DFT results

Calculations on the (10-10) surface of BaNi₂Si (barium nickel silicide) (space group R-3m) (11.6-Å-thick slab) with DFT (PBEsol) yield an average DOS within approximately ±0.2 eV of the Fermi level of 0.713 states/eV per atom.
With BEEF-vdW, we obtain for manganese diantimonide (0 0 1) (space group Pa-3) (12.9-Å-thick slab) an average DOS within approximately ±0.2 eV of the Fermi level of 0.671 states/eV per atom, a spin polarization P close to the Fermi level of -18.78 % and a highest spin moment of any atom of 2.789 μB.